Task: estimate the r2SCAN, against HSE06's band edges result for calcium at an interstitial site (Ca_i) in cubic magnesium orthogermanate (space group Fd-3m).
Answer: donor CTL below the CB minimum 1.98 eV and depth of the defect's deepest level from the nearer band edge 2.07 eV

Task: estimate the r2SCAN+rVV10, against HSE06's band edges result for a substitutional antimony impurity at the tin site (Sb_Sn) in tetragonal MgBeSn2As4 (magnesium beryllium tin arsenide) (space group I-4).
Answer: donor CTL below the CB minimum 0.48 eV, acceptor level above the VBM 1.16 eV and depth of the defect's deepest level from the nearer band edge 0.48 eV

Task: estimate the r2SCAN+rVV10, against HSE06's band edges result for a substitutional antimony impurity at the selenium site (Sb_Se) in triclinic Ge4S3Se (space group P-1).
Answer: donor CTL below the CB minimum 1.58 eV, acceptor level above the VBM 0.30 eV, depth of the defect's deepest level from the nearer band edge 0.30 eV, defect luminescence band maximum 1.12 eV and classical barrier for nonradiative carrier capture 1.50 eV

Task: estimate the a hydrogen-like model (on r2SCAN's band mass) result for phosphorus at an interstitial site (P_i) in cubic In3GaO6 (indium gallium oxide) (space group Ia-3) (remark: a hydrogen-like estimate).
Answer: donor CTL below the CB minimum 0.02 eV and depth of the defect's deepest level from the nearer band edge 0.21 eV

Task: estimate the r2SCAN, against HSE06's band edges result for cobalt at an interstitial site (Co_i) in triclinic Ag3Cu3P2S8 (space group P1).
Answer: donor CTL below the CB minimum 1.45 eV, acceptor level above the VBM 1.94 eV and depth of the defect's deepest level from the nearer band edge 0.89 eV

Q: What does r2SCAN+rVV10, against HSE06's band edges give for a substitutional arsenic impurity at the selenium site (As_Se) in tetragonal MgZnSe2 (magnesium zinc selenide) (space group P-4m2)?
A: The donor CTL below the CB minimum is 2.69 eV, the acceptor level above the VBM is 1.22 eV and the depth of the defect's deepest level from the nearer band edge is 1.22 eV.

Q: What does r2SCAN, against HSE06's band edges give for interstitial Cu in Bi2ZrO5 (space group Pnma)?
A: The donor CTL below the CB minimum is 0.13 eV, the acceptor level above the VBM is 2.27 eV and the depth of the defect's deepest level from the nearer band edge is 0.42 eV.

Task: estimate the r2SCAN, against HSE06's band edges result for a substitutional copper impurity at the zinc site (Cu_Zn) in tetragonal CdP4Si2Zn (space group I-4).
Answer: donor CTL below the CB minimum 2.00 eV, acceptor level above the VBM 0.67 eV, depth of the defect's deepest level from the nearer band edge 0.67 eV, defect luminescence band maximum 1.37 eV and classical barrier for nonradiative carrier capture 4.94 eV

Task: estimate the a hydrogen-like model (on r2SCAN+rVV10's band mass) result for potassium at an interstitial site (K_i) in wurtzite indium arsenide (remark: a hydrogen-like estimate).
Answer: donor CTL below the CB minimum 0.00 eV and depth of the defect's deepest level from the nearer band edge 0.00 eV

Q: What does r2SCAN, against HSE06's band edges give for interstitial Cl in Zr3TiO8 (space group I-42m)?
A: The donor CTL below the CB minimum is 2.66 eV, the acceptor level above the VBM is 2.47 eV and the depth of the defect's deepest level from the nearer band edge is 2.47 eV.

Task: estimate the a hydrogen-like model (on r2SCAN+rVV10's band mass) result for copper at an interstitial site (Cu_i) in orthorhombic BaGa2Sb2 (barium gallium antimonide) (space group Pnma) (remark: a hydrogen-like estimate).
Answer: donor CTL below the CB minimum 0.01 eV and depth of the defect's deepest level from the nearer band edge 0.01 eV

Q: What does r2SCAN, against HSE06's band edges give for carbon at an interstitial site (C_i) in orthorhombic SrMg2O3 (strontium magnesium oxide) (space group Immm)?
A: The donor CTL below the CB minimum is 2.30 eV, the acceptor level above the VBM is 3.66 eV and the depth of the defect's deepest level from the nearer band edge is 2.30 eV.

Q: What does r2SCAN+rVV10, against HSE06's band edges give for magnesium at an interstitial site (Mg_i) in monoclinic arsenic(III) oxide (space group P21)?
A: The donor CTL below the CB minimum is 2.11 eV and the depth of the defect's deepest level from the nearer band edge is 2.11 eV.

Q: What does r2SCAN+rVV10, against HSE06's band edges give for a substitutional manganese impurity at the antimony site (Mn_Sb) in triclinic S3Sb16Se21 (space group P-1)?
A: The donor CTL below the CB minimum is 1.29 eV, the acceptor level above the VBM is 0.44 eV and the depth of the defect's deepest level from the nearer band edge is 0.44 eV.

Task: estimate the r2SCAN, against HSE06's band edges result for a substitutional cobalt impurity at the silicon site (Co_Si) in tetragonal CaP2Si (space group P41212).
Answer: donor CTL below the CB minimum 1.19 eV, acceptor level above the VBM 0.90 eV and depth of the defect's deepest level from the nearer band edge 0.82 eV

Task: estimate the r2SCAN, against HSE06's band edges result for hydrogen at an interstitial site (H_i) in orthorhombic ruthenium diselenide (space group Pnnm).
Answer: donor CTL below the CB minimum 0.28 eV, depth of the defect's deepest level from the nearer band edge 0.28 eV, acceptor level above the VBM 1.09 eV and formation energy of H_i⁺ at the VBM 1.10 eV